Within PBEsol, La$_3$Pt$_6$Cu$_2$Au (C2/m, monoclinic) (remark: doubtful: the cell and its end members may not have kept one structure) is found to have a ΔE$_{mix}$ vs. P4/mmm LaPt$_2$Au and P4/mmm LaPt$_2$Cu of 3.804 meV atom⁻¹.